{"formula": "SrAg4SbBi", "sg": "R3m", "case": "point defect Hg_Ag (next to 9 Ag, 1 Bi, 3 Sb and 1 Sr), 1 in 16", "xc": "DFT-LDA", "density of states within about 0.4 eV of the Fermi level [states/eV per atom]": 0.208}
{"formula": "hcp scandium(10-10) slab", "sg": "P6_3/mmc", "case": "14.4 Å film", "xc": "r2SCAN+rVV10", "work function [eV]": 3.7, "expt.": "Sc (hcp, P63/mmc): work function 3.5 eV"}